Simulation summary

Calculations on a free-standing HfO2 slab (parent phase: polar orthorhombic Pca21, orientation: (011), cation layers: 8) (slab at +1.5% equibiaxial strain, polar axis along [001], coverage of 1 OH⁻ (positive face) and 1 H⁺ (negative face) per 38 Å²) with r2SCAN+rVV10 (remark: not checked against measurements) yield an in-plane stress along the 5.30 Å cell edge in the bulk crystal at the same strain (tensile positive) of 6.23 GPa, an in-plane normal stress of the equally strained bulk transverse to the 5.30 Å lattice vector (positive in tension) of 5.34 GPa, a magnitude of the in-plane shear stress along the 5.30 Å cell edge in the bulk crystal at the same strain of 0.01 GPa, an in-plane surface stress τ in the direction of the 5.30 Å cell vector (positive in tension) of -0.36 N/m, a surface stress in the in-plane direction orthogonal to the 5.30 Å edge of the surface cell (positive values tensile) of 3.77 N/m and a surface shear stress magnitude along the 5.30 Å cell vector of 0.04 N/m.